Calculated properties

amorphous Ga-Zn oxide (Ga:Zn = 1:2), O atom (bonded to 2 Ga and 2 Zn at 1.88 to 2.08 Å), defect-free, quenched sample 6 by r2SCAN with semicore states (remark: such values missed their lab check; a learned potential made the glass) => ¹⁷O quadrupole coupling C_Q (eQV_zz/h) -2.23 MHz
amorphous indium gallium zinc oxide with an atomic ratio of In:Ga:Zn = 1:1:2, O atom (bonded to 1 In, 1 Ga and 2 Zn; 2.94 Å from the defect) at interstitial H (charge -1; as H on metal; nearest metals Zn at 1.6 Å, Zn at 1.9 Å, Ga at 2.5 Å, Zn at 2.6 Å and Ga at 3.0 Å) by LAK on r2SCAN geometries (remark: such values missed their lab check; a learned potential made the glass; usually not the lowest form at this charge) => ¹⁷O quadrupole coupling C_Q (eQV_zz/h) -2.83 MHz
amorphous indium gallium zinc oxide with an atomic ratio of In:Ga:Zn = 3:2:1, O atom (bonded to 2 In and 1 Ga; 3.40 Å from the defect) at interstitial H (charge -1; as a hydroxyl; nearest metals Ga at 2.3 Å, Ga at 2.6 Å, Zn at 2.6 Å, Ga at 2.7 Å and In at 2.9 Å) by DFT (r2SCAN) (remark: such values missed their lab check; a learned potential made the glass; it may ionize in a larger cell; metals trap two of the electrons, and in HSE06 such forms are almost never as stable as charge +1) => ¹⁷O quadrupole coupling C_Q (eQV_zz/h) 3.79 MHz, η (EFG) 0.46
amorphous In-Zn oxide (In:Zn = 2:1), O atom (bonded to 3 In and 1 Zn; 3.20 Å from the defect) at an O vacancy (charge 0; the missing O was bonded to 3 In; nearest metals In at 1.7 Å, In at 2.3 Å, In at 2.5 Å, In at 3.0 Å and In at 3.2 Å) by LAK on r2SCAN geometries (remark: such values missed their lab check; a learned potential made the glass; the structure isn't a minimum in HSE06) => ¹⁷O quadrupole coupling C_Q (eQV_zz/h) -2.03 MHz
a-In-Ga-O (cation ratio In:Ga = 2:1), O atom (bonded to 3 In and 1 Ga; 3.20 Å from the defect) at an O vacancy holding one H (charge +1; as H on metal; the missing O was bonded to 2 In and 1 Ga; nearest metals In at 1.9 Å, Ga at 2.0 Å, In at 2.5 Å, In at 3.4 Å and In at 3.4 Å) by LAK on r2SCAN geometries (remark: such values missed their lab check; a learned potential made the glass) => ¹⁷O quadrupole coupling C_Q (eQV_zz/h) 4.13 MHz
amorphous In-Ga-Zn oxide (In:Ga:Zn = 2:3:1), O atom (bonded to 2 In and 1 Ga; to 2 In, 1 Ga and 1 Zn without the defect; 3.23 Å from the defect) at an O vacancy with one H 3.4 Å away (charge -1; as H on metal; the missing O was bonded to 2 In, 1 Ga and 1 Zn; the metals nearest to the vacant site are In at 1.5 Å, In at 1.8 Å, In at 2.6 Å, In at 2.8 Å and Ga at 3.4 Å) by HSE06 on r2SCAN geometries (remark: such values missed their lab check; a learned potential made the glass; metals trap two of the electrons, and in HSE06 such forms are almost never as stable as charge +1) => ¹⁷O quadrupole coupling C_Q (eQV_zz/h) 4.33 MHz
a-Ga-Zn-O (cation ratio Ga:Zn = 5:1), O atom (bonded to 3 Ga; 2.62 Å from the defect) at interstitial H (charge -1; as H on metal; nearest metals Ga at 1.5 Å, Ga at 2.5 Å, Ga at 2.8 Å, Ga at 2.9 Å and Ga at 2.9 Å) by HSE06 on r2SCAN geometries (remark: such values missed their lab check; a learned potential made the glass; usually not the lowest form at this charge; includes a lasting rearrangement of the glass) => ¹⁷O quadrupole coupling C_Q (eQV_zz/h) 4.28 MHz
amorphous indium gallium zinc oxide with an atomic ratio of In:Ga:Zn = 1:2:1, O atom (bonded to 1 In, 1 Ga and 1 Zn; 2.73 Å from the defect) at interstitial H (charge -1; as H on metal; nearest metals Zn at 1.7 Å, Ga at 1.9 Å, Zn at 2.4 Å, Ga at 2.5 Å and In at 3.4 Å) by DFT (r2SCAN) (remark: such values missed their lab check; a learned potential made the glass; usually not the lowest form at this charge) => ¹⁷O quadrupole coupling C_Q (eQV_zz/h) 5.03 MHz, η (EFG) 0.82